Calculated properties

(001)-oriented polar orthorhombic Hf0.5Zr0.5O2 (space group Pca2_1) between short-circuited (110)-oriented tungsten electrodes (8 cation planes thick, ordered alloy, bcc W strained to fit the film, abrupt single-domain model, polarization counted from cubic fluorite, with 1 O removed for each outermost cation at its top interface, at the top electrode) was studied in LDA on r2SCAN+rVV10 geometries (remark: the same calculation in r2SCAN+rVV10 missed its lab check; includes any change in the interface's bonding), where its switching-induced shift of the electron injection barrier (P away from minus toward the electrode) equals 0.86 eV.
a short-circuited Pt(111)/wurtzite Al0.67Sc0.33N(0001)/Pt(111) capacitor (8 cation planes thick, ordered alloy with zigzag chains of the rarer cation, fcc Pt strained to fit the film, abrupt single-domain model, with 1/3 N removed and 1/3 O added for each outermost cation at its top interface, at the bottom electrode) was studied in TASK on r2SCAN+rVV10 geometries (remark: the same calculation in r2SCAN+rVV10 missed its lab check; includes any change in the interface's bonding), where its switching-induced shift of the electron injection barrier (P away from minus toward the electrode) equals -0.43 eV.
(001)-oriented polar orthorhombic Hf0.5Zr0.5O2 (space group Pca2_1) between short-circuited (110)-oriented molybdenum electrodes (8 cation planes thick, ordered alloy, bcc Mo strained to fit the film, single domain, polarization counted from cubic fluorite, with Si in place of all the outermost cations at its top interface, at the bottom electrode) was studied in r2SCAN+rVV10 (remark: this method missed its lab check; an interface reacted; includes any change in the interface's bonding), where its switching-induced shift of the electron injection barrier (P away from minus toward the electrode) equals 0.05 eV, its Φn(P away from electrode) − Φn(P toward electrode), scaled to a thick film equals 0.05 eV and its effective electrode screening length (λ_eff) equals 0.004 Å.
a shorted metal-ferroelectric-metal structure of Pca2_1 Hf0.5Zr0.5O2(001) with Ta-terminated TaN(111) as top and bottom electrodes (thickness: 6 cation planes, alloy: ordered, electrodes: TaN (B1) strained to the film, model: abrupt single-domain, P reference: cubic fluorite) was studied in LDA on r2SCAN+rVV10 geometries (remark: the same calculation in r2SCAN+rVV10 missed its lab check; the film is so thin that its interfaces distort its middle; an electrode reconstructed; includes any change in the interface's bonding), where its switching-induced shift of the electron injection barrier (P away from minus toward the electrode) equals -0.53 eV.
Within TASK on r2SCAN+rVV10 geometries, an MFM capacitor of tetragonal (P4mm) BaTiO3 (001) with its Ir-terminated IrAl(001) top and bottom electrodes shorted (16 cation planes thick, ending in TiO2 below and BaO above, CsCl-type IrAl strained to fit the film, abrupt single-domain model, at the bottom electrode) (remark: the same calculation in r2SCAN+rVV10 missed its lab check; the electrode is strained by up to 6.2%; carriers spilled into the film in r2SCAN+rVV10, so barriers and fields reflect a pinned band edge, not the interface; includes any change in the interface's bonding) is found to have a switching-induced shift of the electron injection barrier (P away from minus toward the electrode) of 0.59 eV.
a shorted metal-ferroelectric-metal structure of Pca2_1 Hf0.5Zr0.5O2(001) with Ti-terminated TiB2(0001) as top and bottom electrodes (film thickness 8 cation planes, chemically ordered alloy, AlB2-structured TiB2 strained in-plane to match the film, atomically sharp interfaces, single-domain state, P measured from cubic fluorite) was studied in spin-polarized r2SCAN+rVV10 on geometries relaxed without spin (remark: the same calculation in r2SCAN+rVV10 missed its lab check; a band edge is near the Fermi level in r2SCAN+rVV10, so carriers may spill into the film; includes any change in the interface's bonding), where its switching-induced shift of the electron injection barrier (P away from minus toward the electrode) equals 0.63 eV.
Within spin-polarized r2SCAN+rVV10 on geometries relaxed without spin, a shorted metal-ferroelectric-metal structure of Pca2_1 Hf0.5Zr0.5O2(001) with Nb-terminated NbN(111) as top and bottom electrodes (thickness: 8 cation planes, alloy: ordered, electrodes: NbN (B1) strained to the film, model: abrupt single-domain, P reference: cubic fluorite) (remark: the same calculation in r2SCAN+rVV10 missed its lab check; an electrode reconstructed; includes any change in the interface's bonding) is found to have a switching-induced shift of the electron injection barrier (P away from minus toward the electrode) of 0.61 eV.
Within TASK on r2SCAN+rVV10 geometries, a shorted metal-ferroelectric-metal structure of Pca2_1 Hf0.5Zr0.5O2(001) with Ti-terminated TiN(111) as top and bottom electrodes (8 cation planes thick, ordered alloy, at -1% biaxial strain, rock-salt TiN strained to fit the film, abrupt single-domain model, polarization counted from cubic fluorite) (remark: the same calculation in r2SCAN+rVV10 missed its lab check; includes any change in the interface's bonding) is found to have a switching-induced shift of the electron injection barrier (P away from minus toward the electrode) of 0.15 eV.
Within r2SCAN+rVV10, a shorted capacitor of polar (Pca21) HfO2 (001) between Au(111) electrodes (8 cation planes thick, fcc Au strained to fit the film, abrupt single-domain model, polarization counted from cubic fluorite) (remark: this method missed its lab check; an electrode reconstructed; includes any change in the interface's bonding) is found to have a switching-induced shift of the electron injection barrier (P away from minus toward the electrode) of -0.03 eV, a Φn(P away from electrode) − Φn(P toward electrode), scaled to a thick film of -0.03 eV and an effective electrode screening length (λ_eff) of -0.002 Å.
Within LDA on r2SCAN+rVV10 geometries, (111)-oriented polar orthorhombic Hf0.5Zr0.5O2 (space group Pca2_1) between short-circuited (0001)-oriented ruthenium electrodes (6 cation planes thick, ordered alloy, hcp Ru strained to fit the film, abrupt single-domain model, polarization counted from cubic fluorite, with Y in place of all the outermost cations and 1/2 O removed for each outermost cation at its top interface, at the top electrode) (remark: the same calculation in r2SCAN+rVV10 missed its lab check; includes any change in the interface's bonding) is found to have a switching-induced shift of the electron injection barrier (P away from minus toward the electrode) of 0.46 eV.
a shorted capacitor of wurtzite Al0.67Sc0.33N (0001) between Mo(110) electrodes (8 cation planes thick, ordered alloy with zigzag chains of the rarer cation, bcc Mo strained to fit the film, abrupt single-domain model, with 2/3 N added for each outermost cation at its top interface, at the bottom electrode) was studied in LDA on r2SCAN+rVV10 geometries (remark: the same calculation in r2SCAN+rVV10 missed its lab check; an electrode reconstructed; includes any change in the interface's bonding), where its switching-induced shift of the electron injection barrier (P away from minus toward the electrode) equals -0.25 eV.
Within RPBE on r2SCAN+rVV10 geometries, (001)-oriented polar orthorhombic ZrO2 (space group Pca2_1) between short-circuited (111)-oriented platinum electrodes (MFM stack with abrupt interfaces, single-domain FE of 8 cation layers, FCC platinum strained to the FE lattice, P counted from nonpolar cubic fluorite) (remark: the same calculation in r2SCAN+rVV10 missed its lab check; the electrode is strained by up to 5.3%; an electrode reconstructed; includes any change in the interface's bonding) is found to have a switching-induced shift of the electron injection barrier (P away from minus toward the electrode) of -0.10 eV.
Within LDA on r2SCAN+rVV10 geometries, a short-circuited Cu(001)/wurtzite AlN(0001)/Cu(001) capacitor (tFE = 8 cation layers, Cu (FCC) strained to match the FE, single domain, abrupt metal/FE interfaces) (remark: the same calculation in r2SCAN+rVV10 missed its lab check; the electrode is strained by up to 6.4%; includes any change in the interface's bonding) is found to have a switching-induced shift of the electron injection barrier (P away from minus toward the electrode) of 0.84 eV.
Within RPBE on r2SCAN+rVV10 geometries, a tetragonal P4mm PbTiO3(001) ferroelectric capacitor with Pt(001) electrodes under short-circuit boundary conditions (17 cation planes thick, ending in TiO2, fcc Pt strained to fit the film, abrupt single-domain model, with Hf in place of all the outermost cations at its top interface, at the bottom electrode) (remark: the same calculation in r2SCAN+rVV10 missed its lab check; includes any change in the interface's bonding) is found to have a switching-induced shift of the electron injection barrier (P away from minus toward the electrode) of 0.56 eV.
Within LDA on r2SCAN+rVV10 geometries, a short-circuited CoSi2(111)/GaN(0001)/CoSi2(111) capacitor with a wurtzite film and Si-terminated electrodes (8 cation layers in the film, CoSi2 (CaF2 prototype) strained to the film's in-plane lattice, sharp-interface monodomain model) (remark: the same calculation in r2SCAN+rVV10 missed its lab check; an electrode reconstructed; a band edge is near the Fermi level in r2SCAN+rVV10, so carriers may spill into the film; includes any change in the interface's bonding) is found to have a switching-induced shift of the electron injection barrier (P away from minus toward the electrode) of -0.82 eV.
Within RPBE on r2SCAN+rVV10 geometries, a short-circuited Al(111)/wurtzite Al0.67Sc0.33N(0001)/Al(111) capacitor (8 cation planes thick, ordered alloy with zigzag chains of the rarer cation, fcc Al strained to fit the film, abrupt single-domain model, with 1/3 O added for each outermost cation at its top interface, at the top electrode) (remark: the same calculation in r2SCAN+rVV10 missed its lab check; an electrode reconstructed; includes any change in the interface's bonding) is found to have a switching-induced shift of the electron injection barrier (P away from minus toward the electrode) of 1.04 eV.
a shorted capacitor of tetragonal (P4mm) PbTiO3 (001) between RuO2-ended SrRuO3(001) electrodes (17 cation planes thick, ending in PbO, at -2% biaxial strain, cubic perovskite SrRuO3 strained to fit the film, abrupt single-domain model) was studied in PBEsol with a finer k-mesh on r2SCAN+rVV10 geometries (remark: the same calculation in r2SCAN+rVV10 missed its lab check; sensitive to spin; carriers spilled into the film in r2SCAN+rVV10, so barriers and fields reflect a pinned band edge, not the interface; includes any change in the interface's bonding), where its switching-induced shift of the electron injection barrier (P away from minus toward the electrode) equals 1.42 eV.
a short-circuited TiN(001)/wurtzite Al0.67Sc0.33N(0001)/TiN(001) capacitor (8 cation layers thick, ordered alloy with minority cations in zigzag chains, rock-salt TiN strained to match the film, abrupt interfaces, single domain) was studied in TASK on r2SCAN+rVV10 geometries (remark: the same calculation in r2SCAN+rVV10 missed its lab check; the electrode is strained by up to 5.6%; a band edge is near the Fermi level in r2SCAN+rVV10, so carriers may spill into the film; includes any change in the interface's bonding), where its switching-induced shift of the electron injection barrier (P away from minus toward the electrode) equals 1.22 eV.
Within PBEsol on r2SCAN+rVV10 geometries, the short-circuited Rh/o-HfO2/Rh heterostructure (polar Pca2_1 phase, all layers (111)-oriented) (MFM stack with abrupt interfaces, single-domain FE of 6 cation layers, FCC rhodium strained to the FE lattice, P counted from nonpolar cubic fluorite) (remark: the same calculation in r2SCAN+rVV10 missed its lab check; includes any change in the interface's bonding) is found to have a switching-induced shift of the electron injection barrier (P away from minus toward the electrode) of -0.11 eV.
an MFM capacitor of tetragonal (P4mm) PbTiO3 (001) with its Ir-terminated IrAl(001) top and bottom electrodes shorted (TiO2-terminated film of 17 cation planes, IrAl electrodes (CsCl structure) coherently strained to the film, sharp interfaces, monodomain) was studied in r2SCAN+rVV10 (remark: this method missed its lab check; the electrode is strained by up to 8.3%; carriers spilled into the film in r2SCAN+rVV10, so barriers and fields reflect a pinned band edge, not the interface; includes any change in the interface's bonding), where its switching-induced shift of the electron injection barrier (P away from minus toward the electrode) equals 0.94 eV, its Φn(P away from electrode) − Φn(P toward electrode), scaled to a thick film equals 1.11 eV and its effective electrode screening length (λ_eff) equals 0.054 Å.
a short-circuited Au(111)/wurtzite Al0.67Sc0.33N(0001)/Au(111) capacitor (MFM stack with abrupt interfaces, single-domain FE of 8 cation layers, lower-fraction cation in ordered zigzag chains, FCC gold strained to the FE lattice) was studied in RPBE on r2SCAN+rVV10 geometries (remark: the same calculation in r2SCAN+rVV10 missed its lab check; an electrode reconstructed; includes any change in the interface's bonding), where its switching-induced shift of the electron injection barrier (P away from minus toward the electrode) equals 0.66 eV.
Within TASK on r2SCAN+rVV10 geometries, the short-circuited Ir/o-HfO2/Ir heterostructure (polar Pca2_1 phase, all layers (111)-oriented) (MFM stack with abrupt interfaces, single-domain FE of 6 cation layers, FCC iridium strained to the FE lattice, P counted from nonpolar cubic fluorite) (remark: the same calculation in r2SCAN+rVV10 missed its lab check; includes any change in the interface's bonding) is found to have a switching-induced shift of the electron injection barrier (P away from minus toward the electrode) of -0.14 eV.
Within PBEsol with a finer k-mesh on r2SCAN+rVV10 geometries, a shorted metal-ferroelectric-metal structure of Pca2_1 HfO2(111) with N-terminated MoN(0001) as top and bottom electrodes (tFE = 6 cation layers, MoN (NiAs type) strained to the FE, abrupt interfaces, single domain, P referenced to Fm-3m fluorite) (remark: the same calculation in r2SCAN+rVV10 missed its lab check; the electrode is strained by up to 5.9%; an electrode reconstructed; includes any change in the interface's bonding) is found to have a switching-induced shift of the electron injection barrier (P away from minus toward the electrode) of 0.18 eV.
Within PBEsol on r2SCAN+rVV10 geometries, a shorted capacitor of wurtzite AlN (0001) between SrO-ended SrMoO3(001) electrodes (8 cation planes thick, cubic perovskite SrMoO3 strained to fit the film, single domain) (remark: the same calculation in r2SCAN+rVV10 missed its lab check; an electrode reconstructed; an interface reacted; sensitive to spin; includes any change in the interface's bonding) is found to have a switching-induced shift of the electron injection barrier (P away from minus toward the electrode) of 3.21 eV.
Within RPBE on r2SCAN+rVV10 geometries, a shorted capacitor of wurtzite Al0.67Sc0.33N (0001) on Ti-ended TiN(111) and under Ru(0001) (8 cation planes thick, ordered alloy with zigzag chains of the rarer cation, rock-salt TiN and hcp Ru strained to fit the film, abrupt single-domain model, at the bottom electrode) (remark: the same calculation in r2SCAN+rVV10 missed its lab check; the bottom electrode is strained by up to 5.6%; includes any change in the interface's bonding) is found to have a switching-induced shift of the electron injection barrier (P away from minus toward the electrode) of -0.94 eV.
Within LDA on r2SCAN+rVV10 geometries, a tetragonal P4mm BaTiO3(001) ferroelectric capacitor with Pt(001) electrodes under short-circuit boundary conditions (17 cation planes thick, ending in BaO, at -3% biaxial strain, fcc Pt strained to fit the film, single domain) (remark: the same calculation in r2SCAN+rVV10 missed its lab check; an interface reacted; includes any change in the interface's bonding) is found to have a switching-induced shift of the electron injection barrier (P away from minus toward the electrode) of -0.25 eV.
a tetragonal P4mm PbTiO3(001) ferroelectric capacitor with Rh(001) electrodes under short-circuit boundary conditions (17 cation planes thick, ending in TiO2, fcc Rh strained to fit the film, abrupt single-domain model) was studied in PBEsol with a finer k-mesh on r2SCAN+rVV10 geometries (remark: the same calculation in r2SCAN+rVV10 missed its lab check; carriers spilled into the film in r2SCAN+rVV10, so barriers and fields reflect a pinned band edge, not the interface; includes any change in the interface's bonding), where its switching-induced shift of the electron injection barrier (P away from minus toward the electrode) equals 0.78 eV.
a shorted metal-ferroelectric-metal structure of Pca2_1 Hf0.5Zr0.5O2(001) with W-terminated WN(0001) as top and bottom electrodes (film thickness 8 cation planes, chemically ordered alloy, NiAs-structured WN strained in-plane to match the film, atomically sharp interfaces, single-domain state, P measured from cubic fluorite) was studied in PBEsol on r2SCAN+rVV10 geometries (remark: the same calculation in r2SCAN+rVV10 missed its lab check; the electrode is strained by up to 7.2%; includes any change in the interface's bonding), where its switching-induced shift of the electron injection barrier (P away from minus toward the electrode) equals 0.06 eV.
Within LDA on r2SCAN+rVV10 geometries, an MFM capacitor of tetragonal (P4mm) KNbO3 (001) with its Ir-terminated IrAl(001) top and bottom electrodes shorted (NbO2-terminated film of 17 cation planes, IrAl electrodes (CsCl structure) coherently strained to the film, sharp interfaces, monodomain) (remark: the same calculation in r2SCAN+rVV10 missed its lab check; the electrode is strained by up to 6.1%; sensitive to the k-mesh; carriers spilled into the film in r2SCAN+rVV10, so barriers and fields reflect a pinned band edge, not the interface; includes any change in the interface's bonding) is found to have a switching-induced shift of the electron injection barrier (P away from minus toward the electrode) of 0.56 eV.
Within LDA on r2SCAN+rVV10 geometries, wurtzite GaN(0001) sandwiched between short-circuited W-terminated WN(0001) electrodes (8 cation planes thick, NiAs-type WN strained to fit the film, single domain) (remark: the same calculation in r2SCAN+rVV10 missed its lab check; an interface reacted; carriers spilled into the film in r2SCAN+rVV10, so barriers and fields reflect a pinned band edge, not the interface; includes any change in the interface's bonding) is found to have a switching-induced shift of the electron injection barrier (P away from minus toward the electrode) of -0.52 eV.
Within r2SCAN+rVV10, the short-circuited Cu/o-ZrO2/Cu heterostructure (polar Pca2_1 phase, all layers (111)-oriented) (MFM stack with abrupt interfaces, single-domain FE of 6 cation layers, FCC copper strained to the FE lattice, P counted from nonpolar cubic fluorite) (remark: this method missed its lab check; the electrode is strained by up to 5.3%; includes any change in the interface's bonding) is found to have a switching-induced shift of the electron injection barrier (P away from minus toward the electrode) of 0.14 eV, a Φn(P away from electrode) − Φn(P toward electrode), scaled to a thick film of 0.15 eV and an effective electrode screening length (λ_eff) of 0.021 Å.
a shorted capacitor of wurtzite AlN (0001) between N-ended TiN(111) electrodes (8 cation planes thick, rock-salt TiN strained to fit the film, abrupt single-domain model) was studied in PBEsol on r2SCAN+rVV10 geometries (remark: the same calculation in r2SCAN+rVV10 missed its lab check; an electrode reconstructed; sensitive to the k-mesh; includes any change in the interface's bonding), where its switching-induced shift of the electron injection barrier (P away from minus toward the electrode) equals -0.37 eV.